We ran HSE06 (relaxed in HSE06) + transition-state theory with r2SCAN prefactors on hydrogen interstitial defect in amorphous In-Ga-Zn oxide of metal composition In:Ga:Zn = 2:1:3 (remark: a learned potential made the glass; the activation energy is too high, to judge by measurements) and found that its standard deviation over samples of the activation energy of the defect's diffusivity (charge +1, 100 to 400 °C) is 0.14 eV.

When bis(ethylcyclopentadienyl)ruthenium adsorbed on a full inhibitor layer of butanoic acid (bound by nPrCOOH → C4H7O2* + ½ H2; 6.3 per nm²) on Ru (0001), bare (supercell area 1.57 nm², p_gas = 10 Pa) is calculated with transition-state theory on rev-vdW-DF2//r2SCAN+rVV10 (remark: not checked against measurements; with estimated vibrations), the log10 of the equilibrium fractional coverage by the intact molecule, ignoring reactions (250 °C) is -10.4.

When the reaction O-[C4H12NSi]* + TiCl4 → O-TiCl3* + [C4H12NSi]Cl* at a full inhibitor layer of bis(dimethylamino)dimethylsilane (bound by SiMe2(NMe2)2 + H* → SiC4H12N* + C2H7N; 2.0 per nm²), less one molecule per cell, on a-TiO2 slab with 4.1 surface OH per nm² (A = 1.46 nm² per cell) is calculated with HSE06-D3(BJ)//r2SCAN+rVV10 (remark: not checked against measurements; one patch of a glass that a learned potential made), the transition-state energy (relative to the separated reactants) is -0.23 eV, the activation barrier (from the adsorbed state) is 1.02 eV and the reaction energy (from the separated reactants to the adsorbed products) is -1.10 eV.

We ran CCSD(T)//ωB97X-D3(BJ) on the gas-phase ion-pair formation e⁻ + AlH3(C2H4) → AlH3⁻ + C2H4⁺ + e⁻ (remark: not checked against measurements) and found that its thermochemical threshold energy at 0 K is 10.49 eV.